DFT results

crystal	system	functional	remark	forward activation barrier from the adsorbed reactant [eV]
the reaction SiH2I2* → SiH2I* + I* on Si-terminated NbSi2(10-12) precovered with 9.1 Cl per nm²	1.53 nm² cell	RPBE//rev-vdW-DF2	the surface itself rearranges; the layer rearranges into a lower form than its reference; it may split as it lands; the layer has a lower arrangement that the search missed; counts from the reactant's rearranged layer; the top may be too high, as its layer is in a higher form than the reactant's; the search may have missed a lower arrangement of the layer; may include a further rebuilding of the surface; the reactant is unbound in this method, so this means little	4.03
the reaction Al(C2H5)3* → Al(C2H5)2* + C2H5* on Al-terminated θ-CuAl2(001) precovered with 6.2 C2H5 per nm²	1.46 nm² cell	r2SCAN+rVV10//rev-vdW-DF2	the same calculation in rev-vdW-DF2 missed its lab check on clean surfaces' barriers; the surface itself rearranges; the layer has a lower arrangement that the search missed; the layer rearranges into a higher form than its reference, and a lower one may exist	1.75